Computed values

[PET-OMat-S (machine-learned potential)] VCr₄N₅ in R-3m: enthalpy of formation = -0.56 eV per atom